Calculated properties

Formula & Space group & System & Functional & Remark & Result \\
\hline
In$_{3}$NPAs & Imm2, no. 44 & - & DFT-PBEsol & - & volume 22.5 Å³/atom \\
ordered Zr$_{0.5}$Hf$_{0.5}$O$_{2}$ (0 1 0) surface & P2$_{1}$/m, no. 11 & d$_{slab}$ = 6.9 Å & DFT-PBE & - & computed smallest direct gap 4.417 eV \\
ordered Sn$_{0.2}$Ge$_{0.8}$Se$_{0.4}$Te$_{0.6}$ (0 1 0) surface & Cm, no. 8 & d$_{slab}$ = 8.2 Å & DFT-PBEsol & - & ionization energy 4.68 eV \\
Mo4S3Te5 & Pm & sheet, 1 layer & SevenNet-l3i5 (machine-learned potential) & doubtful: it includes the strain energy of another functional's geometry & formation energy -0.38 eV/atom \\
Ga3Al2P4As & Imm2 & (100) surface, 7.9 Å film & SCAN & doubtful: it includes the strain energy of another functional's geometry & surface energy 0.92 J/m2 \\
NiPdSi$_{2}$ (0 1 0) surface & Pmc2$_{1}$, no. 26 & d$_{slab}$ = 17.8 Å & DFT-PBEsol & doubtful: it includes the strain energy of another functional's geometry & surface energy 2.05 J/m2 \\
LaYAl4 & F-43m & Zr substituting for La, 1 in 4 & DFT-PBE & - & substitution energy 0.14 eV \\
Ta2Se5 & Pmmn & - & PBE+D3(BJ) & - & lattice constant a 4.720 Å; lattice constant b 15.27 Å; lattice constant c 6.051 Å; density 5.764 g/cm³; mean distance to the nearest neighbour 2.391 Å; mean spacing of the layers 6.051 Å \\
In$_{6}$Se$_{3}$Te$_{2}$S & Cm, no. 8 & - & r²SCAN+D4 & - & volume 31.6 Å³/atom \\
ScYO$_{3}$ & R32, no. 155 & nitrogen incorporated on the oxygen sublattice (site 1 of 2), 1-in-18 replacement & SevenNet-l3i5 (machine-learned potential) & - & substitution energy 5.15 eV \\
Ge$_{2}$SbScSe$_{5}$ & P3m1, no. 156 & two-dimensional (2D) nanosheet, 1-layer-thick film & rev-vdW-DF2 & - & mean distance to the nearest neighbour 2.760 Å; height between the outermost atoms 13.13 Å; lattice constant a 3.966 Å \\
YInTeSe & R3m & (11-20) surface, 8.4 Å film & AM05 & doubtful: it includes the strain energy of another functional's geometry & surface energy 0.51 J/m2 \\
B2CTe & R3m & sheet, 2 layers & DFT (LDA) & - & density of states within about 0.2 eV of the Fermi level 0.227 states/eV per atom \\
Si3CGe2 & P3m1 & (11-20) surface, 9.1 Å film & DFT (LDA) & doubtful: it includes the strain energy of another functional's geometry & surface energy 0.79 J/m2 \\
ordered In$_{0.5}$Ga$_{0.25}$Al$_{0.25}$As & Pmm2, no. 25 & - & DFT-PBE & - & lattice constant a 4.211 Å; lattice constant b 8.422 Å; lattice constant c 5.970 Å; density 4.911 g/cm³; mean distance to the nearest neighbour 2.545 Å; mean distance from As to its 4 nearest neighbours 2.583 Å \\
AgAlTe2 & P3m1 & - & PET-MAD-S 1.6 (machine-learned potential) & - & elastic constant C44 5.20 GPa; Poisson's ratio (Hill average) 0.401; longitudinal speed of sound in a polycrystal 3.279 km/s; transverse speed of sound in a polycrystal 1.332 km/s; elastic Debye temperature 142.6 K \\
Ta$_{2}$InScO$_{8}$ & P2, no. 3 & - & DFT-PBE & - & energy of mixing from InTaO4 and ScTaO4 in the P2/c structure 4.494 meV/atom \\
Al$_{2}$NP & P3m1, no. 156 & - & MACE-MPA-0 (machine-learned potential) & - & shear modulus (Hill average) 54.36 GPa; Young's modulus (Hill average) 141.4 GPa; elastic constant C11 175.2 GPa; elastic constant C12 84.11 GPa; elastic constant C13 74.50 GPa; elastic constant C33 255.9 GPa \\
trigonal ZrLi$_{2}$F$_{6}$ (10$\bar{1}$0) surface & - & d$_{slab}$ = 4.3 Å & DFT-PBEsol & - & surface energy 0.29 J/m2 \\
ordered AlAs$_{0.75}$Sb$_{0.25}$ & R3m, no. 160 & carbon incorporated on the arsenic sublattice (site 2 of 3), 1-in-12 replacement & DFT-PBE & doubtful: the moment doesn't fit the electron count, so bands are partly filled on this k-mesh & computed gap between filled and empty levels 0.000 eV; computed widest gap near the Fermi level 0.203 eV \\
Sc$_{2}$SeTe$_{2}$ & P$\bar{6}$m2, no. 187 & - & PET-OMat-S (machine-learned potential) & - & formation energy -1.20 eV/atom \\
NaCl-type RbBr (1 1 0) surface & - & d$_{slab}$ = 19.4 Å & DFT-PBEsol & - & ionization energy 5.49 eV \\
ZrVAl6 & P4/mmm & neutral Zr vacancy, 32-atom cell, from the pure elements & MACE-MPA-0 (machine-learned potential) & - & formation energy 1.98 eV \\
SrCaPd2In & Cc & - & DFT-r2SCAN & - & formation energy -0.73 eV/atom \\